DFT results

## AgTaCl6 in R-3
PET-OMAD-S+D3(BJ) (machine-learned potential) results
formation enthalpy: -1.19 eV per atom

## MnFe2In3 in P4/mmm
DFT-PBEsol results
cell length a: 2.907 Å
unit-cell parameter c: 11.37 Å
volumetric mass density: 8.834 g/cc
mean nearest-neighbour distance: 2.787 Å
mean In–neighbor distance (8 nearest neighbors): 2.796 Å

## MgHg2S3 in Cc, uniaxial strain ε = +2.4% along [010]
WC results
calculated smallest direct gap: 0.678 eV

## Ga2STe2 in Imm2, at 4 GPa
DFT-r2SCAN results
cell length a: 4.033 Å
b lattice parameter: 11.78 Å
unit-cell parameter c: 5.487 Å
volumetric mass density: 5.435 g/cc
mean nearest-neighbour distance: 2.367 Å
minimum first-shell distance around Te: 2.600 Å

## La3FeRu2Co6 in C2/m
SevenNet-0 (machine-learned potential) results
average volume per atom: 18.1 Å³ per atom

## CaY3Pt4Zn2 in C2, same cell size and shape as CaY3Pt4Cd2
PET-OMAD-S (machine-learned potential) results
remark: without LO-TO splitting
ω_max(Γ): 226 cm^-1

## Cu3VS3Se in R3m, +1.5% strain along the [11-20] axis, no transverse cell relaxation
DFT-r2SCAN results
remark: without LO-TO splitting
ω_max(Γ): 445 cm^-1

## Ga3P2Bi in P3m1, same cell size and shape as Ga3P2Sb
vdW-DF results
calculated band-gap energy: 0.00 eV

## HgCd4SSe4 in Imm2
PET-OMAD-S (machine-learned potential) results
B0: 53 GPa

## YCuSnS3 in Ama2
DFT-PBEsol results
cell length a: 10.09 Å
b lattice parameter: 12.68 Å
unit-cell parameter c: 3.880 Å
volumetric mass density: 4.914 g/cc
mean nearest-neighbour distance: 2.447 Å

## InScCu4 in F-43m
optB88-vdW results
average volume per atom: 14.8 Å³ per atom

## Ba2GaTaO6 in Fm-3m, on the lattice of Ba2InTaO6
DFT-r2SCAN results
lowest optical phonon frequency at Γ (imaginary shown as negative): 45.78 cm^-1
average electronic part of the relative permittivity: 4.564
mean long-wavelength refractive index: 2.136
signed birefringence (nε − nω): 0.000

## CdZnSSe in R3m, uniaxial strain ε = -4.5% along [0001]
PBEsol on HSE06 bands + SOC results
directionally averaged electron mobility at 300 K: 441.2 cm²/Vs
longitudinal electron mobility (parallel to stress, 300 K): 433.3 cm²/Vs
average electron mobility perpendicular to the stress at 300 K: 445.1 cm²/Vs
hole mobility at 300 K averaged over x, y and z: 64.71 cm²/Vs
hole mobility along the stress direction at 300 K: 23.19 cm²/Vs
μp (⊥ stress, avg., 300 K): 85.47 cm²/Vs

## Cu2Bi2O2SSe in P4mm, -2.4% uniaxial strain along [001]
PBEsol+D3(BJ) results
E(ε) − E(0): 2.071 meV atom⁻¹
stress along the uniaxial loading direction (positive for tension): -1.714 GPa

## Ca2Ti2SnSiO10 in C2, biaxially strained by +2.25% in the (010) plane
PET-OMAD-S (machine-learned potential) results
E(ε) − E(0): 6.684 meV atom⁻¹
mean biaxial stress (tension positive): 3.712 GPa

## AgInTe2O8 in C2/m, biaxially strained by -1.5% in the (001) plane
DFT-r2SCAN results
E(ε) − E(0): 1.530 meV atom⁻¹
mean biaxial stress (tension positive): -1.021 GPa

## V2Pt3Zn in P4/mmm, +1.5% uniaxial strain along [001]
DFT-HSE06 results
lowest optical phonon frequency at Γ (imaginary shown as negative): 64.81 cm^-1

## IrCoCuAl in F-43m
HISS results
C44: 116.6 GPa
largest local magnetic moment (spin contribution): 1.820 μB
Poisson's ratio νH in the Hill approximation: 0.329

## CuAgCdGeS3Se in P1
BEEF-vdW results
calculated band-gap energy: 0.18 eV

## Ta4VC2N3 in P3m1
DFT-r2SCAN results
formation enthalpy: -0.91 eV per atom

## Na2CdZn3AlGaS8 in P1
DFT-r2SCAN results
remark: without LO-TO splitting
ω_max(Γ): 449 cm^-1

## Zn5Se2Te3 in R3m
DFT-PBEsol results
average volume per atom: 25.7 Å³ per atom

## Ta4ZrNb in P2/m
DFT-HSE06 results
average volume per atom: 18.8 Å³ per atom

## CrB3 in R-3m
PET-OMAD-S (machine-learned potential) results
VRH shear modulus G: 162.7 GPa
Hill-averaged Young's modulus: 403.9 GPa
C11: 521.8 GPa
C12: 229.3 GPa
C13: 167.9 GPa
C33: 292.0 GPa